Q: What does r²SCAN give for Bi4Rh7S4 [C2/m]?
A: The C_abs/V of a small sphere in water (400–700 nm) is 14 μm²/μm³ and the C_abs/V of a small sphere in water (700–1350 nm) is 5.4 μm²/μm³.

Task: estimate the r²SCAN result for MgZn2-type Tc2Sc.
Answer: C_abs/V of a small sphere in water (400–700 nm) 11 μm²/μm³ and C_abs/V of a small sphere in water (700–1350 nm) 3.0 μm²/μm³

Q: What does r²SCAN give for Cu2GeSe3 [P31m]?
A: The C_abs/V of a small sphere in water (400–700 nm) is 14 μm²/μm³ and the C_abs/V of a small sphere in water (700–1350 nm) is 7.5 μm²/μm³.

Task: estimate the r²SCAN result for Al8ScLa3 [R3m].
Answer: C_abs/V of a small sphere in water (400–700 nm) 12 μm²/μm³ and C_abs/V of a small sphere in water (700–1350 nm) 3.8 μm²/μm³

Task: estimate the r²SCAN result for Al2Cu4ZrSc [P4/mmm].
Answer: C_abs/V of a small sphere in water (400–700 nm) 16 μm²/μm³ and C_abs/V of a small sphere in water (700–1350 nm) 6.8 μm²/μm³

Q: What does r²SCAN give for CaIr3Ge2 [P6/mmm]?
A: The C_abs/V of a small sphere in water (400–700 nm) is 22 μm²/μm³ and the C_abs/V of a small sphere in water (700–1350 nm) is 3.9 μm²/μm³.

Task: estimate the r²SCAN result for Ti3MoRh2 [P4/mmm].
Answer: C_abs/V of a small sphere in water (400–700 nm) 11 μm²/μm³ and C_abs/V of a small sphere in water (700–1350 nm) 3.5 μm²/μm³

Task: estimate the r²SCAN result for Ga3Zn2Ag [Fddd].
Answer: C_abs/V of a small sphere in water (400–700 nm) 7.3 μm²/μm³ and C_abs/V of a small sphere in water (700–1350 nm) 2.4 μm²/μm³